DFT results

SSeTl (C2), (31-1) surface
functional: r²SCAN+rVV10
γ_surf: 0.3 J/m2

CuTi2 (I4/mmm), (105) surface
functional: r2SCAN
γ_surf: 2.2 J/m2

B4CoFe3 (Pm), (012) surface
functional: r2SCAN
γ_surf: 2.1 J/m2

GdMg5Sb4 (P-3m1), (10-12) surface
functional: r2SCAN
γ_surf: 0.5 J/m2

CaPrNi2O6 (P21/m), (121) surface
functional: r2SCAN
γ_surf: 1.6 J/m2

K3SbS3 (P213), (111) surface
functional: r²SCAN+rVV10
γ_surf: 0.4 J/m2

AsF5 (arsenic pentafluoride) (P63/mmc), (10-12) surface
functional: r²SCAN+rVV10
γ_surf: 0.1 J/m2

Ni2PbSc2 (Cmmm), (111) surface, no spin
functional: r2SCAN
γ_surf: 1.2 J/m2

ClFO7Pb2Se2Ti (P21), (111) surface
functional: r²SCAN+rVV10
γ_surf: 0.6 J/m2

CN2Ti4 (Cmcm), (001) surface
functional: r2SCAN
γ_surf: 2.1 J/m2

Ti3Mo3B4 (Amm2), (111) surface
functional: r2SCAN
γ_surf: 3.4 J/m2

C54 titanium digermanide (Fddd), (001) surface
functional: r2SCAN
γ_surf: 1.6 J/m2

AlFe3Na4O8 (P1), (001) surface
functional: r2SCAN
γ_surf: 1.2 J/m2

IrO4Ti (Cmmm), (010) surface
functional: r2SCAN
γ_surf: 1.0 J/m2

Fe3MnZr2 (P63/mmc), (20-21) surface
functional: r2SCAN
γ_surf: 2.2 J/m2

Cu2Ga2SSe3 (C2), (20-1) surface
functional: r2SCAN
γ_surf: 0.5 J/m2